r2SCAN gives a substitutional Ba impurity at the Sr site in SrIrIn₂ (Cmcm) (1 out of 8) a DOS within ~0.4 eV of E_F of 0.470 states/eV per atom. mBEEF gives SnGe₁₁ (Pmm2) a DOS within ~0.4 eV of E_F of 0.026 states/eV per atom. HSE06 predicts that a substitutional Gd impurity at the La site in LaPdSi (I4₁md) (10% Gd doping) has a DOS within ~0.4 eV of E_F of 0.480 states/eV per atom, a spin polarisation of the electronic states near the Fermi level of 0.71 %, a net spin magnetic moment per cell of 7.147 Bohr magnetons and a maximum atom-resolved spin moment of 7.141 Bohr magnetons. PBEsol gives CaCu₂O₃ (Pmmn) a DOS within ~0.4 eV of E_F of 0.284 states/eV per atom. PBEsol predicts that Ta₂Zn₃Al₃ (Pmmm) has a DOS within ~0.4 eV of E_F of 0.334 states/eV per atom. AM05 gives a neutral Nb antisite on the Sb site in GeNb₂SiSb₂ (P4̄m2) (cell size N_atoms = 24) a DOS within ~0.4 eV of E_F of 0.343 states/eV per atom. rVV10 gives Ba₂SrV₃O₉ (P3̄m1) a DOS within ~0.4 eV of E_F of 0.383 states/eV per atom. TASK gives a substitutional Ni impurity at the Co site in Pt₂Co₂SiGe (P4mm) (25% Ni doping) a DOS within ~0.4 eV of E_F of 0.639 states/eV per atom and a spin polarisation of the electronic states near the Fermi level of -17.86 %.